DFT results

Ga24RhNb7 (space group No. 123) | DFT-r2SCAN | calculated energy band gap: 0.00 eV